Ag2AlInTe4 [P222_1], 2 + 2 superlattice
functional: PBE
remark: doubtful: it includes the strain energy of another functional's geometry
formation energy per atom: -0.31 eV per atom

Y2Te2Se, sheet, two layers, parallel, Te over Y
functional: r2SCAN+D3(BJ)-ATM
interlayer binding energy E_b of the two sheets: 0.209 J/m2

TaVN2 [Imm2]
functional: PET-OMat-S (machine-learned potential)
cell volume per atom: 9.9 Å3/atom

TaNbAsP [Pmm2], 2 + 2 superlattice
functional: SevenNet-0 (machine-learned potential)
incompressibility: 169 GPa

Sc4AlInN6 [Pmmn], 2 + 2 superlattice
functional: PBE
formation energy per atom: -1.33 eV per atom

ZrTaSi2 [Pmn2_1]
functional: AM05
remark: doubtful: it includes the strain energy of another functional's geometry
formation energy per atom: -0.77 eV per atom

MoWO6 [P2_1/m], 2 + 2 superlattice
functional: r²SCAN
formation energy per atom: -2.17 eV per atom

Co2NiPtGe2Si2 [Pmm2], 1 + 1 superlattice
functional: PBEsol
net spin moment: 0.06 μB per atom

InSe, sheet, two layers, turned 180°, Se over In
functional: HSE06
calculated energy gap: 1.79 eV

HfZrSn2S4Se4 [P3m1], 2 + 2 superlattice
functional: rev-vdW-DF2
m_e*: 0.59 m₀

PtNiCu [P3m1]
functional: PBEsol
cell volume per atom: 12.6 Å3/atom

PtSe2, sheet, two layers, turned 180°, Se over Se
functional: HSE06
calculated energy gap: 1.45 eV

KNaAu2 [P4/mmm]
functional: WC
remark: doubtful
DOS within ~0.4 eV of E_F: 0.155 states/eV per atom

cubic BaTiO3 [Pm-3m]
functional: r²SCAN
calculated energy gap: 2.17 eV
expt.: band gap 3.41 eV (thermal gap from high-temperature equilibrium conductivity (above 600 C), conductivity minimum vs PO2)

VTe2, sheet, two layers, turned 180°, Te over a deeper Te
functional: LDA
remark: doubtful
WF: 4.93 eV

CdMgZn2S4 [P-42m]
functional: vdW-DF
m_e*: 0.19 m₀

InSbSeTe2, sheet, two layers, parallel, Te over Te
functional: PBE+D3(BJ)
lattice parameter along the a axis: 4.168 Å
average nearest-neighbor distance ⟨d_NN⟩: 2.929 Å
thickness d from the bottommost to the topmost atom: 17.43 Å
spacing d between monolayer centers in the bilayer: 10.60 Å

1T-TiSe2 [P-3m1]
functional: SCAN
remark: doubtful
DOS within ~0.4 eV of E_F: 0.236 states/eV per atom

Cd4TeSSe2 [P3m1], 1 + 1 superlattice
functional: PBEsol
remark: doubtful
second-order elastic constant C44: 11.29 GPa
ν_VRH: 0.394
longitudinal wave velocity of the polycrystalline aggregate: 3.432 km s⁻¹
S-wave velocity of the polycrystalline material: 1.438 km s⁻¹
Debye characteristic temperature from elastic data: 158.0 K

Pt2NiPdGe4 [P2_1], 2 + 2 superlattice
functional: PBE
DOS within ~0.4 eV of E_F: 0.350 states/eV per atom

dhcp Al
functional: r²SCAN
DOS within ~0.4 eV of E_F: 0.374 states/eV per atom

VNbCN [Pm]
functional: MACE-MPA-0 (machine-learned potential)
Debye characteristic temperature from elastic data: 609.9 K

Ag4TiS4 [I-42m]
functional: r2SCANh
calculated energy gap: 2.17 eV

Sn2GeSiO8 [Pm]
functional: SevenNet-0 (machine-learned potential)
formation energy per atom: -1.83 eV per atom

Mg2CdZnS4 [C2/m]
functional: r²SCAN
formation energy per atom: -1.16 eV per atom

NbNBr, sheet
functional: PBE+D3(BJ)
formation energy per atom: -0.64 eV per atom

Sr2ZrTiO6 [Pmm2]
functional: LAK
remark: doubtful: it includes the strain energy of another functional's geometry
formation energy per atom: -3.54 eV per atom

SnPbSTe [Pm], 4 + 4 superlattice
functional: PBE
ρ_calc: 6.240 g/cm³
average nearest-neighbor distance ⟨d_NN⟩: 2.856 Å
lattice parameter along the a axis: 4.593 Å
unit cell dimension b: 4.362 Å
cell length c: 25.85 Å
∠(a, c) of the conventional cell: 93.42 degrees

marcasite-type OsP2
functional: PBEsol
remark: doubtful
directionally averaged hole effective mass (harmonic mean): 0.975 m₀

InTe, sheet, two layers, parallel, Te over a hollow
functional: PBE+D3(BJ)
lattice parameter along the a axis: 4.309 Å
average nearest-neighbor distance ⟨d_NN⟩: 2.823 Å
thickness d from the bottommost to the topmost atom: 14.30 Å
spacing d between monolayer centers in the bilayer: 8.699 Å

WS2, sheet
functional: RPBE
ionisation energy: 5.58 eV

SrCaCo2O4 [P4/mmm], 1 + 1 superlattice
functional: PBE
formation energy per atom: -1.84 eV per atom